Calculated properties

[HSE06 hybrid DFT] α-quartz SiO2 in P3221, As on Si's site next to F on O's site, in its lowest form at each charge (remark: the pair may not be bound; not checked against measurements): change in formation energy at a hydrostatic volume change of -1.5% (charge +2, Fermi level at the valence band top) = -52 meV, change in formation energy at a hydrostatic volume change of +1.5% (charge +2, Fermi level at the valence band top) = 66 meV, change in formation energy at -2% biaxial strain in the (001) plane (charge +2, Fermi level at the valence band top) = -150 meV, change in formation energy at +2% biaxial strain in the (001) plane (charge +2, Fermi level at the valence band top) = 202 meV, change in formation energy at -1% strain under uniaxial stress along [100] in the most favourable orientation (charge +2, Fermi level at the valence band top) = -82 meV, change in formation energy at +1% strain under uniaxial stress along [100] in the most favourable orientation (charge +2, Fermi level at the valence band top) = 17 meV
[DD-r2SCAN] diamond cubic Si in Fd-3m, interstitial H next to interstitial N, in its lowest form at each charge: relaxation volume (charge 0) = 13.9 Å³, slope of the formation energy with tensile biaxial strain in the (001) plane (charge 0, minimum over orientations) = -112 meV/%, slope of the formation energy with tensile biaxial strain in the (001) plane (charge 0, maximum over orientations) = -107 meV/%, slope of the formation energy with tensile strain under uniaxial stress along [110] (charge 0, minimum over orientations) = -116 meV/%, slope of the formation energy with tensile strain under uniaxial stress along [110] (charge 0, maximum over orientations) = 11 meV/%
[r2SCAN ΔSCF] amorphous InGaZnO4 of low density (5.53 g/cm³), O atom (neighbours Ga at 1.83 Å (which has 4 O), In at 2.13 Å (5 O), In at 2.13 Å (5 O)), defect-free, quenched sample 4 (remark: not checked against measurements; a learned potential made the glass): core-level O 1s binding-energy shift (relative to its element's mean in the defect-free film) = -0.36 eV
[rev-vdW-DF2] IrCp(CO) adsorbed on Si-terminated IrSi(011) (axes b < a < c) (remark: some starts fell apart, so it may be short-lived): net Bader charge on the adsorbate = -0.47 e, work function change on adsorption (one adsorbate per 1.57 nm²) = -0.43 eV, highest harmonic wavenumber of the adsorbate = 3112 cm-1
[optB88-vdW//rev-vdW-DF2] the reaction CH2N* → CH2* + N* on Rh(111) (remark: the same calculation in rev-vdW-DF2 missed its lab check): activation barrier from the adsorbed reactant = 1.55 eV
[r2SCAN+rVV10] amorphous Al2O3 with 7.2 OH per nm², tricarbonyl(cycloheptatriene)molybdenum adsorbed on a full inhibitor layer of (dimethylamino)trimethylsilane (bound by SiMe3(NMe2) + H* → SiC3H9* + C2H7N; 2.7 per nm²), 1.11 nm² cell (remark: not checked against measurements; one patch of a glass that a learned potential made; the slab has a lower form): molecular adsorption energy (negative if bound) = -0.83 eV
[r2SCAN-D4//PBE0-D3(BJ)] gas-phase reaction SnH2I2 → SnHI2 + H: bond dissociation enthalpy at 298 K = 270.7 kJ/mol
[RPBE] fcc Ir Σ3(111)[1-10] symmetrical tilt grain boundary with S solute, one solute atom per 0.77 nm² (remark: only its sign in r2SCAN was checked against measurements): Rice-Wang change in the work of separation per solute atom (negative if embrittling) (solute at its most stable site on either fracture surface) = -4.47 eV
[PBE0-D3(BJ)//ωB97X-D3(BJ)] gaseous CH2Cl, name: chloromethyl radical (remark: this method's mean absolute error is over its lab check's limit): adiabatic electron affinity = 0.48 eV
[RPBE//r2SCAN+rVV10] β-Si3N4(0001) with surface group densities of 6.0 nm⁻² for NH2 and 6.0 nm⁻² for NH, etch step (*N)2(*NH)SiBr + HF(g) → (*N)2SiBrF···*NH2 (HF adding across the Si-N back bond (to *NH)), 1.50 nm² cell (remark: not checked against measurements; other bonds change too; the product isn't quite the equation's): reaction energy (from the separated reactants to the product) = -0.59 eV
[r2SCAN ΔSCF on r2SCAN+rVV10 geometries] hydroxylated m-HfO2(-111) slab with 2.3 singly coordinated and 2.3 bridge-bonded OH groups per nm² of surface, surface O atom (bonded to H and 3 Hf; 1.1 Å below the adsorbate-free surface's top heavy atom) beside intact adsorbed acetylacetone (enol), coverage 0.76 per nm² (remark: its lab check passed, but had no case like this; at best metastable, as a reacted form is lower; a bond of the surface opens): core-level O 1s binding energy (from the vacuum level of the adsorbate-free surface, calibrated to one measured line) = 537.39 eV, core-level O 1s binding-energy shift (relative to the substrate's own line) = 2.18 eV, initial-state part of the O 1s shift (relative to the substrate's own line) = 1.20 eV, final-state (screening) part of the O 1s shift (relative to the substrate's own line) = 0.98 eV
[r2SCAN+rVV10] bare (100) face of TiN, HfCl4 adsorbed on a full inhibitor layer of butanal (bound by butanal → C4H7O* + ½ H2; 5.6 per nm²), 1.78 nm² cell: shortest distance from the molecule's Hf to an inhibitor's H = 3.22 Å, height of the precursor's Hf above the undisturbed layer's top heavy atom = 1.6 Å, net Bader charge of the adsorbed molecule = 0.00 e
[r2SCAN on r2SCAN+rVV10 geometries] hydroxylated (111)-oriented MgO slab with 13.1 bridged OH groups per nm², surface O atom (bonded to H and 3 Mg, and to Mo of the adsorbate; 0.1 Å above the adsorbate-free surface's top heavy atom; one of 2 alike) beside the adsorbed product of the step O-H* + MoO2Cl2 → O-MoO2Cl* + HCl, coverage 1.09 per nm² (remark: the product may have lower forms): Bader charge of O (ground state) = -1.44 e, Bader charge of O (with the core hole, counting its charge) = -0.95 e
[RPBE ΔSCF on r2SCAN+rVV10 geometries] bare Mo(110), C atom (bonded to 2 H, O and C) of intact adsorbed EtOH, coverage 0.89 per nm²: core-level C 1s binding energy (from the Fermi level, calibrated to one measured line) = 286.65 eV
[r2SCAN meta-GGA] an extra Al atom in amorphous W36Si14N50, relaxed from the largest voids, mean over sites (remark: a learned potential made the glass): Bader charge of Al (at the easiest hop's saddle) = 2.41 e, Bader volume of Al (at the easiest hop's saddle) = 4.8 Å³, magnetic moment of Al (at the easiest hop's saddle) = 0.0 μB, distance from Al to its nearest atom (at the easiest hop's saddle) = 1.84 Å
[r2SCAN meta-GGA] zinc-blende InP in F-43m, interstitial P, charge +1: Bader charge of In (one atom 1.2 Å from the defect's centre) = 0.75 e, Bader charge of P (one atom 1.3 Å from the defect's centre) = -0.28 e, Bader charge of P (mean over 2 atoms 2.6 Å from the defect's centre) = -0.61 e, Bader charge of P (one atom 2.9 Å from the defect's centre) = -0.79 e, Bader charge of P (one atom 3.2 Å from the defect's centre) = -0.79 e, Bader charge of In (one atom 3.8 Å from the defect's centre) = 0.86 e
[r2SCAN+rVV10] clean Ge(100)-p(2×2) with buckled dimers, C atom (in CH3; bonded to 3 H, and to Ge of the surface) of reacted AlMe3 (split into C2H6Al (on Ge) and CH3 (on Ge)), coverage 0.78 per nm² (remark: other products may be lower): bond length C-H = 1.09 Å, bond length C-Ge (to the surface) = 1.97 Å, height above the adsorbate-free surface's top heavy atom = 1.4 Å
[HSE06-D3(BJ)//r2SCAN+rVV10] sixfold-coordinated site on GaF3(01-12), reaction Ga* + 3 F* → Ga vacancy + GaF3(g) at a top Ga atom (originally bonded to 6 F), 2.01 nm² cell (remark: not checked against measurements): desorption energy of the etch product = 4.11 eV
[B2GP-PLYP-D3(BJ)//ωB97X-D3(BJ)] gas-phase dissociative electron attachment e⁻ + IrCp(NCMe) → Ir(NCMe)⁻ (as loosely held pieces) + Cp, NCMe: acetonitrile (remark: not checked against measurements): thermochemical threshold energy at 0 K = 2.91 eV
[RPBE//rev-vdW-DF2] dissociation of cyclo[CH2CH2CH2CHCH]* into cyclo[CH2CH2CHCHCH]* and H* on Si-terminated C54-TiSi2(111) (remark: the reactant is unbound in this method, so this means little): activation barrier from the adsorbed reactant = 1.03 eV
[r2SCAN meta-GGA] hexagonal silicon carbide in P63mc, hexagonal, decohesion between adjacent (10-10) planes, 4H polytype, cut between atomic planes 0.89 Å apart, with Si and C outermost on both sides: largest atomic magnetic moment (at a rigid opening of 1.4 Å) = 0.19 μB, largest atomic magnetic moment (at a rigid opening of 1.9 Å) = 0.32 μB, largest atomic magnetic moment (at a rigid opening of 2.6 Å) = 0.43 μB, largest atomic magnetic moment (at a rigid opening of 3.6 Å) = 0.44 μB, largest atomic magnetic moment (rigidly separated, far apart) = 0.44 μB
[r2SCAN molecular dynamics] H/Si0.5Ge0.5(100)-(2×1) (1 H per dimer atom) + HCl (2.4 nm⁻²), recoil ejection of SiCl3 from the surface, kick along the outward normal to the group SiCl3 as a whole, which has 1 Si-Ge bond to the surface and whose Si lies 1.08 Å below the highest atom, 1.22 nm² cell at 0 K (remark: not checked against measurements): outward kinetic energy left to the SiCl3 once it has escaped (estimated after a recoil of 3.928 eV) = 0.06 eV, outward kinetic energy left to the SiCl3 once it has escaped (estimated after a recoil of 4.144 eV) = 0.28 eV
[ωB97X-D3(BJ)] gas-phase reaction Ru(C2H5)Cp(CO)2 + cyclo[NHSiH2NHSiH2] → Ru(NHSiH2NHSiH2CH2CH3)Cp(CO)2, second reactant: a molecular model of a silazane ring of two Si; surface modeled: silicon nitride: Hirshfeld charge on the Ru in the product = 0.39 e, Hirshfeld charge on the Si at the reaction site in the product = 0.35 e
[HSE06 on r2SCAN+rVV10 geometries] sphalerite-type Al0.67Sc0.33N with B occupying 2.08% of the cation sublattice, stress-free, one quasi-random Al31Sc16BN48 cell (remark: not checked against measurements): highest filled level relative to the wurtzite phase's (aligned at the anions) = -0.27 eV, lowest empty level relative to the wurtzite phase's (aligned at the anions) = -0.48 eV